Dy12TiSi11O41 [No. 8]
functional: r²SCAN
modulus of rigidity: 58 GPa
modulus of elasticity: 155 GPa

Sr4ON2 [No. 10]
functional: r²SCAN
modulus of rigidity: 26 GPa
modulus of elasticity: 67 GPa

Er8Os5Ag3 [No. 221]
functional: r²SCAN
average volume per atom: 20.0 Å³ per atom

Li4Mg24Zn8Hf3O40 [P1]
functional: r²SCAN
modulus of rigidity: 92 GPa
modulus of elasticity: 231 GPa

CdGa35Al3N39 [No. 146]
functional: r²SCAN
remark: the magnetic order is undecided
total magnetic moment per atom: 0.01 μB per atom

TmTa2Pt15Sn2 [No. 166]
functional: r²SCAN
remark: 4f moments left out
total magnetic moment per atom: 0.00 μB per atom

K2Hf3Pd9As3P4 [No. 11]
functional: r2SCAN+rVV10
formation energy per atom: -0.75 eV atom⁻¹

ZnGa2GeN4 [No. 121]
functional: an optimally tuned hybrid (PBE-based, with a spin-orbit correction)
calculated E_g^dir − E_g (optimally tuned hybrid): 0.00 eV